Computed values

At the DFT (PBEsol) level, a (0001)-oriented film of Bi (bismuth) (thickness ≈ 8 Å, In substituted for the outermost Bi) shows a workfunction of 3.91 eV. According to DFT (PBEsol), a (110)-oriented film of CoFe (thickness ≈ 12 Å, Ti substituted for the outermost Fe) has a workfunction of 4.40 eV. At the DFT-LDA level, a (100) film of LiFeAs (about 8 Å thick, with Na for the outermost Li) shows a workfunction of 3.26 eV. According to DFT (PBEsol), the (010) surface of WMo in Cmmm (6.7 Å film) has a workfunction of 4.60 eV.